DFT results

trigonal SrCu2Se2(11-20) slab (P-3m1, trigonal), t_film = 8.2 Å / r2SCAN+D3(BJ) / conduction band minimum below the vacuum level 2.44 eV
alpha-magnesium sesquicarbide(001) slab, t_film = 7.4 Å / AM05 / conduction band minimum below the vacuum level 2.18 eV
triclinic ordered MgPbSe1.5Te0.5(010) slab (P1, triclinic), t_film = 10.4 Å / HSE06 (remark: doubtful: the cell's symmetry or starting geometry may have kept it from a lower structure) / conduction band minimum below the vacuum level 3.54 eV
triclinic magnesium titanate (MgTiO3) (P-1, triclinic), (100) facet, t_film = 5.0 Å / PBEsol / conduction band minimum below the vacuum level 2.28 eV
ordered InSiTe0.5S2.5, two-dimensional crystal / PBEsol (remark: doubtful) / conduction band minimum below the vacuum level 4.42 eV
Ag2HgBr4 (I-42m), (101) surface, 10.7 Å film / HISS / conduction band minimum below the vacuum level 4.64 eV
trigonal LaZrSbO6(11-20) slab (P312, trigonal), t_film = 5.4 Å / HSE12s / conduction band minimum below the vacuum level 3.27 eV
tetragonal ordered Ba0.5Sr0.5Te(110) slab (P4/mmm, tetragonal), t_film = 17.0 Å / r2SCAN / conduction band minimum below the vacuum level 2.44 eV